Computed values

Task: estimate the r²SCAN result for the (011) face of Ta6Mo5Mn intermetallic [Immm] (terminated by a half-occupied layer of Mn, with Ta beneath).
Answer: outward relaxation of surface Mn atoms relative to the slab center -0.03 angstrom

Q: What does r²SCAN give for the (01-12) surface of CaCu2F9 [P321] (ending in CuF2 over F) (remark: The electron affinity lies outside the usual range, so it may be wrong)?
A: The outward relaxation of surface Cu atoms relative to the slab center is -0.52 angstrom.